First-principles data

IrPtGe2(100) [Pmn21, No. 31], film thickness 9.1 Å; LDA; DOS within ~0.2 eV of E_F: 0.495 states/eV per atom
NaCl-type scandium bismuthide(001), film thickness 8.9 Å; MS2; DOS within ~0.2 eV of E_F: 0.177 states/eV per atom
LaNiSi2(001) [Cmcm, No. 63], film thickness 8.2 Å; r²SCAN+rVV10; DOS within ~0.2 eV of E_F: 0.551 states/eV per atom
L10 NiZn(110) [P4/mmm, No. 123], film thickness 7.7 Å; PBE; DOS within ~0.2 eV of E_F: 0.536 states/eV per atom